FeB-type YPt(010) surface, 6.7 Å film by DFT-PBEsol => vacuum work function 3.8 eV
AuBe (P213), (001) surface, 4.7 Å film by PBEsol+D3(BJ) => vacuum work function 3.9 eV
PdIn2(010) surface (I4/mmm), 3.7 Å film by DFT-PBEsol => vacuum work function 3.8 eV
CsNaAu2(110) surface (P4/mmm), 11.1 Å film by DFT-PBE => vacuum work function 3.0 eV
YLuAsBi (R3m), (11-20) surface, 8.4 Å film by DFT-PBEsol => vacuum work function 4.0 eV
Ni2AsSb (P-6m2), (11-20) surface, 5.6 Å film by DFT-PBEsol => vacuum work function 4.7 eV
B2 CoFe(110) surface (Pm-3m), 12.1 Å film by revPBE => vacuum work function 4.4 eV
Be2PI (R3m), sheet, 3 layers by PBE+D3(BJ) (remark: doubtful) => vacuum work function 5.2 eV
indium(110) surface (Im-3m), 5.4 Å film by DFT-PBEsol => vacuum work function 4.1 eV; vs expt.: In (tetragonal, In type, I4/mmm): work function = 4.08 eV
WMoO6 (Amm2), sheet, 2 layers by DFT-PBEsol (remark: doubtful) => vacuum work function 8.0 eV
nickel trialuminide(010) surface (C2/m), 6.9 Å film by WC => vacuum work function 4.0 eV
TiMoC2(11-20) surface (R-3m), 6.1 Å film by DFT (LDA) => vacuum work function 4.4 eV
TiCd(100) surface (P4/nmm), 7.2 Å film by DFT-PBE => vacuum work function 3.2 eV
BaSrRuO4 (I4mm), (100) surface, 7.8 Å film by PW91 => vacuum work function 2.6 eV
MoReS2Te2 (Cm), sheet, 1 layer by PBE+D3(BJ) (remark: doubtful) => vacuum work function 3.7 eV
TiPtSi2(010) surface (Pmn2_1), 5.5 Å film by DFT-r2SCAN => vacuum work function 4.1 eV
HfVSe4 (P21/c), (001) surface, 6.0 Å film by DFT-r2SCAN => vacuum work function 5.3 eV
TaMoS4 (Cm), sheet, 2 layers by revPBE => vacuum work function 5.9 eV
Ir2Al9(001) surface (P2_1/c), 4.4 Å film by DFT-PBE => vacuum work function 4.4 eV
NbWTe4 (Cm), sheet, 2 layers by PBE+D3(BJ) => vacuum work function 4.9 eV
WVS4 (C2/m), sheet, 3 layers by optB88-vdW => vacuum work function 6.1 eV
rock-salt HfN (Fm-3m), (001) surface, 11.3 Å film by DFT-PBEsol => vacuum work function 2.3 eV; vs expt.: HfN (Fm-3m): work function = 3.7 eV
Fe2PCl (P4mm), sheet, 1 layer by rev-vdW-DF2 (remark: doubtful) => vacuum work function 3.8 eV
VW3(010) surface (Cmmm), 4.4 Å film by DFT (LDA) => vacuum work function 4.6 eV
Ta2MoSi6 (C222), (001) surface, 13.1 Å film by DFT-PBEsol => vacuum work function 4.0 eV
NiAsSe (P213), (001) surface, 11.8 Å film by DFT-PBE => vacuum work function 4.8 eV
GeSb2Se4 (R3m), sheet, 2 layers by optB88-vdW (remark: doubtful) => vacuum work function 4.8 eV
TiNiCu(110) surface (I4mm), 6.6 Å film by DFT-PBE => vacuum work function 4.5 eV
ScInN2, (010) film, about 8 Å thick ({110} on the underlying cubic axes), with Y for the outermost Sc by DFT-PBE (remark: doubtful) => vacuum work function 3.7 eV
CoNiAs2(001) surface (Pnnm), 7.2 Å film by DFT-PBE => vacuum work function 5.0 eV
fcc titanium(110) surface, 5.7 Å film by PW91 => vacuum work function 3.4 eV; vs expt.: Ti (P63/mmc): work function = 4.33 eV (approximate)
YPtSb (F-43m), (110) surface, 6.9 Å film by DFT-r2SCAN (remark: doubtful) => vacuum work function 3.7 eV